r²SCAN+U predicts that LaMnAlO₄ in P1, no. 1 has a D_calc of 5.96 g cm⁻³ and an energy relative to competing phases of 57 meV atom⁻¹.

r²SCAN+U gives CaFe₂TeO₆ in Cmc2₁, no. 36 an enthalpy of formation of -1.84 eV atom⁻¹.

r²SCAN+U gives Mn₂F₅ in P1̄, no. 2 a D_calc of 3.65 g cm⁻³ and an energy relative to competing phases of -5 meV atom⁻¹. In experiments on Mn2F5 (phase not stated), the density is 3.93 g/cm³ (powder, X-ray density from the cell, X-ray diffraction).

r²SCANh gives MgNi2H3 in Cmce a calculated band-gap energy of 0.00 eV.

r²SCAN gives Zr₆NS₅O₂₁F₁₅ in P1, no. 1 a G of 7 GPa and a Young's modulus E of 18 GPa.

r²SCAN gives MnPd₈ in I4/mmm, no. 139 a D_calc of 11.22 g cm⁻³, an energy relative to competing phases of -8 meV atom⁻¹, an E_coh of 4.19 eV atom⁻¹ and a N(EF) of 0.82 per eV per atom.

r²SCAN gives Ce₃Pr in Pm3̄m, no. 221 (remark: 4f moments left out; the magnetic order is undecided) a total magnetic moment per atom of 0.27 Bohr magnetons per atom.

r²SCAN gives BeSeO4 in I-4 an enthalpy of formation of -1.43 eV atom⁻¹. Experiment gives BeSeO4 (phase not stated) a formation enthalpy of -890.36 kJ/mol (298.15 K).

r²SCAN predicts that Ca₂RuO₅ in P2₁/c, no. 14 has a total magnetic moment per atom of 0.00 Bohr magnetons per atom.

r²SCAN predicts that K₂CaSc₂Te₅ in R3m, no. 160 has an enthalpy of formation of -1.52 eV atom⁻¹.

r²SCAN predicts that CuZr₂N₃ in P6₃/mmc, no. 194 has a D_calc of 6.03 g cm⁻³, an energy relative to competing phases of 34 meV atom⁻¹ and an E_coh of 6.31 eV atom⁻¹.

r²SCAN predicts that CuZn₃O₃ in Cmc2₁, no. 36 has a V/N of 11.8 A^3/atom.

r²SCAN predicts that Fe₃Ni(311) surface in P4/mmm, no. 123 has a surface energy per unit area of 2.53 J/m^2.

r²SCAN+rVV10 gives Sc₂CHF in R3̄m, no. 166 a compression modulus of 75 GPa.

r²SCAN+rVV10 predicts that LaWO₅ in P2₁/c, no. 14 has a V/N of 15.9 A^3/atom.

r²SCAN+U predicts that vanadium monoxide (VO) in P6₃/mmc, no. 194 has a total magnetic moment per atom of 0.00 Bohr magnetons per atom.

the RPA on a reaction (on r²SCAN's orbitals, with some energies from r²SCAN) predicts that Ta₂WO₈ in Cm, no. 8 (reaction: anode_Li) (remark: from its rivals) has an average potential for lithium uptake down to 0.05 V in the random phase approximation of 1.23 V.

r²SCAN+rVV10 predicts that Ru₂WO₇ in P2₁, no. 4 has a max. atomic moment of 1.02 Bohr magnetons, a magnetization of 0.00 T and a magnitude of the spin polarization at the Fermi level of 0.00 %.

r²SCAN+rVV10 gives Fe₂PdSb₆ in P2₁, no. 4 a G of 63 GPa and a Young's modulus E of 155 GPa.

r²SCAN+rVV10 predicts that the (110) surface of BaGeBi2 in I-42d has a surface energy per unit area of 0.21 J/m^2.

r²SCAN gives ZrGe2 in Fddd a calculated band-gap energy of 0.00 eV. In experiments on ZrGe2 (oC12 (ZrSi2), Cmcm), the band gap is 0 eV (a metal, no gap).

r²SCAN gives Ba₈Ta₉O₂₇(110) surface in P4/mmm, no. 123 an electron work function of 2.78 eV.

r²SCAN gives Ag₄CdFe₂TiO₈ in C2/m, no. 12 a V/N of 13.1 A^3/atom.

r²SCAN+rVV10 gives the (101̄0) face of BFO (BiFeO₃) in P6₃cm, no. 185 a surface energy per unit area of 0.51 J/m^2.

HSE06 fit to orders, Monte Carlo gives manganese trifluoride (MnF₃) in C2/c, no. 15 (transition: either) a critical temperature of a spin model fitted to magnetic configurations computed with the HSE06 hybrid functional of 40 K.

r²SCAN gives MnFeGa2 in P-1 a V/N of 14.2 A^3/atom.

PBEsol+DMFT at 600 K with a fixed double counting, paramagnetic gives ScZrVFe₃ in P6₃mc, no. 186 (double counting: fixed, bands: pbesol, kelvin: 600) a paramagnetic DMFT band gap of 0.0 eV, a mass enhancement m*/m from DFT+DMFT of 1.80, a DMFT electronic specific heat coefficient per formula unit of 56.6 mJ/(mol K²), a largest long-lived local moment of the paramagnet along a single axis from dynamical mean-field theory of 0.76 Bohr magnetons and a largest unscreened (instantaneous) local moment along one axis within DMFT of 1.97 Bohr magnetons.

r²SCAN+U+rVV10 predicts that BiNi₃O₆ in Pbcm, no. 57 has an enthalpy of formation of -1.04 eV atom⁻¹.

r²SCAN+rVV10 gives LaNbO₃(O₂) in P2₁/c, no. 14 a V/N of 13.0 A^3/atom.

r²SCAN+rVV10 predicts that Bi₂WTe₅ in P3, no. 143 (remark: the magnetic order is undecided) has a total magnetic moment per atom of 0.00 Bohr magnetons per atom.

r²SCAN predicts that Ga₃MoO₆ in Ia3̄, no. 206 has a V/N of 10.5 A^3/atom.

r²SCAN predicts that Cs₅Au₆ in P4/mmm, no. 123 has a total magnetic moment per atom of 0.00 Bohr magnetons per atom.